Computed values

Q: What does DFT (PBEsol) give for Sn2Pb2S2SeTe (Pm) (2 + 2 superlattice)?
A: The mean nearest-neighbour (NN) distance of tin for a coordination number of 2 is 2.795 Å and the mean nearest-neighbour (NN) distance of lead for a coordination number of 2 is 2.925 Å.